Simulation summary

1. Cu4MgY [F-43m, #216]: RPBE + Boltzmann transport (remark: the same calculation in r2SCAN missed its lab check) electron mean free path at 295 K, ρλ/ρph 9.80 nm, λe (current-weighted, T = 295 K) 10.6 nm
2. AlNbRu2 [Fm-3m, #225]: r²SCAN with spin–orbit coupling + Boltzmann transport (remark: the same calculation in r2SCAN missed its lab check; it has a gap in HSE06, so may be no metal) electron mean free path at 295 K, ρλ/ρph 45.2 nm, λe (current-weighted, T = 295 K) 48.5 nm
3. hexagonal TaB2: r²SCAN with spin–orbit coupling + Boltzmann transport (remark: the same calculation in r2SCAN missed its lab check; the phonons aren't converged) phonon-limited electron mean free path at 295 K along the a axis, calculated as ρλ divided by the phonon-limited resistivity 4.70 nm, electron mean free path λ along c at 295 K, from the ρλ product and the phonon-limited resistivity 4.60 nm, electron mean free path along [100], weighted by contribution to the current, at 295 K 5.48 nm, electron mean free path along [001], weighted by contribution to the current, at 295 K 5.35 nm
4. alpha-Rh2As: RPBE + Boltzmann transport (remark: the same calculation in r2SCAN missed its lab check) electron mean free path at 295 K, ρλ/ρph 21.2 nm, λe (current-weighted, T = 295 K) 21.5 nm
5. tetragonal WSi2: PBEsol + Boltzmann transport (remark: the same calculation in r2SCAN missed its lab check) phonon-limited electron mean free path at 295 K along the a axis, calculated as ρλ divided by the phonon-limited resistivity 40.2 nm, electron mean free path λ along c at 295 K, from the ρλ product and the phonon-limited resistivity 45.3 nm, electron mean free path along [100], weighted by contribution to the current, at 295 K 43.2 nm, electron mean free path along [001], weighted by contribution to the current, at 295 K 46.0 nm
6. In3Mg [Pm-3m, #221]: RPBE + Boltzmann transport (remark: the same calculation in r2SCAN missed its lab check) electron mean free path at 295 K, ρλ/ρph 10.3 nm, λe (current-weighted, T = 295 K) 10.7 nm
7. Li2IrIn [F-43m]: RPBE + Boltzmann transport (remark: the same calculation in r2SCAN missed its lab check) electron mean free path at 295 K, ρλ/ρph 14.0 nm, λe (current-weighted, T = 295 K) 15.0 nm
8. Be2Nb3 [P4/mbm, #127]: RPBE + Boltzmann transport (remark: the same calculation in r2SCAN missed its lab check; the mean free path is too short for Boltzmann transport to be reliable) phonon-limited electron mean free path at 295 K along the a axis, calculated as ρλ divided by the phonon-limited resistivity 2.20 nm, electron mean free path λ along c at 295 K, from the ρλ product and the phonon-limited resistivity 2.56 nm, electron mean free path along [100], weighted by contribution to the current, at 295 K 2.57 nm, electron mean free path along [001], weighted by contribution to the current, at 295 K 2.88 nm
9. L12 In3Y: r²SCAN + Boltzmann transport (remark: this method missed its lab check) electron mean free path at 295 K, ρλ/ρph 8.42 nm, λe (current-weighted, T = 295 K) 9.40 nm
10. Rh2YSi2 [I4/mmm, #139]: RPBE + Boltzmann transport (remark: the same calculation in r2SCAN missed its lab check) phonon-limited electron mean free path at 295 K along the a axis, calculated as ρλ divided by the phonon-limited resistivity 6.83 nm, electron mean free path λ along c at 295 K, from the ρλ product and the phonon-limited resistivity 8.63 nm, electron mean free path along [100], weighted by contribution to the current, at 295 K 8.43 nm, electron mean free path along [001], weighted by contribution to the current, at 295 K 9.34 nm
11. D022 Pd3Nb [I4/mmm, #139]: RPBE + Boltzmann transport (remark: the same calculation in r2SCAN missed its lab check) phonon-limited electron mean free path at 295 K along the a axis, calculated as ρλ divided by the phonon-limited resistivity 9.42 nm, electron mean free path λ along c at 295 K, from the ρλ product and the phonon-limited resistivity 8.93 nm, electron mean free path along [100], weighted by contribution to the current, at 295 K 11.0 nm, electron mean free path along [001], weighted by contribution to the current, at 295 K 11.1 nm
12. Pd2YSi2 [I4/mmm, #139]: PBEsol + Boltzmann transport (remark: the same calculation in r2SCAN missed its lab check) phonon-limited electron mean free path at 295 K along the a axis, calculated as ρλ divided by the phonon-limited resistivity 6.63 nm, electron mean free path λ along c at 295 K, from the ρλ product and the phonon-limited resistivity 8.31 nm, electron mean free path along [100], weighted by contribution to the current, at 295 K 7.92 nm, electron mean free path along [001], weighted by contribution to the current, at 295 K 9.09 nm
13. Zr4Al3 [P6/mmm]: PBEsol + Boltzmann transport (remark: the same calculation in r2SCAN missed its lab check) phonon-limited electron mean free path at 295 K along the a axis, calculated as ρλ divided by the phonon-limited resistivity 5.69 nm, electron mean free path λ along c at 295 K, from the ρλ product and the phonon-limited resistivity 6.96 nm, electron mean free path along [100], weighted by contribution to the current, at 295 K 6.41 nm, electron mean free path along [001], weighted by contribution to the current, at 295 K 7.50 nm
14. Co2YB2 [I4/mmm, #139]: RPBE + Boltzmann transport (remark: the same calculation in r2SCAN missed its lab check) phonon-limited electron mean free path at 295 K along the a axis, calculated as ρλ divided by the phonon-limited resistivity 12.0 nm, electron mean free path λ along c at 295 K, from the ρλ product and the phonon-limited resistivity 10.5 nm, electron mean free path along [100], weighted by contribution to the current, at 295 K 12.4 nm, electron mean free path along [001], weighted by contribution to the current, at 295 K 11.2 nm
15. Pt2Mo-type Ni2V: RPBE + Boltzmann transport (remark: the same calculation in r2SCAN missed its lab check) phonon-limited electron mean free path at 295 K along the a axis, calculated as ρλ divided by the phonon-limited resistivity 4.02 nm, λb at 295 K, electron mean free path from (ρλ)_b/ρph,b 4.49 nm, electron mean free path λ along c at 295 K, from the ρλ product and the phonon-limited resistivity 4.07 nm, electron mean free path along [100], weighted by contribution to the current, at 295 K 5.29 nm, λe along b (current-weighted, T = 295 K) 4.85 nm, electron mean free path along [001], weighted by contribution to the current, at 295 K 4.76 nm
16. D011 NiAl3: RPBE + Boltzmann transport (remark: the same calculation in r2SCAN missed its lab check) phonon-limited electron mean free path at 295 K along the a axis, calculated as ρλ divided by the phonon-limited resistivity 12.2 nm, λb at 295 K, electron mean free path from (ρλ)_b/ρph,b 10.4 nm, electron mean free path λ along c at 295 K, from the ρλ product and the phonon-limited resistivity 10.6 nm, electron mean free path along [100], weighted by contribution to the current, at 295 K 14.2 nm, λe along b (current-weighted, T = 295 K) 11.8 nm, electron mean free path along [001], weighted by contribution to the current, at 295 K 11.9 nm
17. NbS [P-6m2]: PBEsol + Boltzmann transport (remark: the same calculation in r2SCAN missed its lab check) phonon-limited electron mean free path at 295 K along the a axis, calculated as ρλ divided by the phonon-limited resistivity 4.72 nm, electron mean free path λ along c at 295 K, from the ρλ product and the phonon-limited resistivity 5.44 nm, electron mean free path along [100], weighted by contribution to the current, at 295 K 5.02 nm, electron mean free path along [001], weighted by contribution to the current, at 295 K 5.74 nm
18. damiaoite (In2Pt): r²SCAN + Boltzmann transport (remark: this method missed its lab check) electron mean free path at 295 K, ρλ/ρph 16.8 nm, λe (current-weighted, T = 295 K) 17.8 nm
19. ZnAg2Mg [Fm-3m, #225]: r²SCAN with spin–orbit coupling + Boltzmann transport (remark: the same calculation in r2SCAN missed its lab check) electron mean free path at 295 K, ρλ/ρph 18.4 nm, λe (current-weighted, T = 295 K) 19.2 nm
20. AlTa3C2 MAX phase: r²SCAN + Boltzmann transport (remark: this method missed its lab check) phonon-limited electron mean free path at 295 K along the a axis, calculated as ρλ divided by the phonon-limited resistivity 30.2 nm, electron mean free path λ along c at 295 K, from the ρλ product and the phonon-limited resistivity 27.3 nm, electron mean free path along [100], weighted by contribution to the current, at 295 K 31.8 nm, electron mean free path along [001], weighted by contribution to the current, at 295 K 29.0 nm
21. Al2IrLi [Fm-3m, #225]: r²SCAN with spin–orbit coupling + Boltzmann transport (remark: the same calculation in r2SCAN missed its lab check) electron mean free path at 295 K, ρλ/ρph 8.03 nm, λe (current-weighted, T = 295 K) 9.23 nm
22. 4H hexagonal Ag: r²SCAN with spin–orbit coupling + Boltzmann transport phonon-limited electron mean free path at 295 K along the a axis, calculated as ρλ divided by the phonon-limited resistivity 43.2 nm, electron mean free path λ along c at 295 K, from the ρλ product and the phonon-limited resistivity 46.6 nm, electron mean free path along [100], weighted by contribution to the current, at 295 K 45.1 nm, electron mean free path along [001], weighted by contribution to the current, at 295 K 47.6 nm
23. NiAs-type SnCu [P6_3/mmc, #194]: RPBE + Boltzmann transport (remark: the same calculation in r2SCAN missed its lab check) phonon-limited electron mean free path at 295 K along the a axis, calculated as ρλ divided by the phonon-limited resistivity 13.7 nm, electron mean free path λ along c at 295 K, from the ρλ product and the phonon-limited resistivity 12.0 nm, electron mean free path along [100], weighted by contribution to the current, at 295 K 14.0 nm, electron mean free path along [001], weighted by contribution to the current, at 295 K 13.2 nm
24. NbRh3 [P63/mmc]: r²SCAN with spin–orbit coupling + Boltzmann transport (remark: the same calculation in r2SCAN missed its lab check) phonon-limited electron mean free path at 295 K along the a axis, calculated as ρλ divided by the phonon-limited resistivity 8.65 nm, electron mean free path λ along c at 295 K, from the ρλ product and the phonon-limited resistivity 7.72 nm, electron mean free path along [100], weighted by contribution to the current, at 295 K 10.6 nm, electron mean free path along [001], weighted by contribution to the current, at 295 K 9.60 nm